According to PBE, InP has a density of 4.587 g/cm³, a mean distance to the nearest neighbour of 2.578 Å, a lattice constant a of 5.954 Å and a mean distance from the In site to its 4 nearest neighbours of 2.578 Å. As measured, InP (F-43m) has a density of 4.787 g/cm³ (300 K) and a = 5.87 Å (300 K). According to PBE, H2PbRu2As2O10 (space group C2/m) (remark: not the ground state) has a density of 5.722 g/cm³, a mean distance to the nearest neighbour of 1.650 Å, a lattice constant a of 9.401 Å, a lattice constant b of 6.492 Å, a lattice constant c of 7.632 Å and a β of the conventional cell of 116.0 °. According to PBE, tetragonal SnZnNiMn (space group P4mm) has a density of 8.164 g/cm³, a mean distance to the nearest neighbour of 2.621 Å, a lattice constant a of 3.050 Å, a lattice constant c of 6.512 Å and a mean distance from the Mn site to its 13 nearest neighbours of 2.873 Å. According to PBE, ScY6Li (space group P-6m2) has a density of 4.017 g/cm³, a mean distance to the nearest neighbour of 3.438 Å, a lattice constant a of 7.075 Å, a lattice constant c of 5.581 Å and a mean distance from the Sc site to its 12 nearest neighbours of 3.482 Å.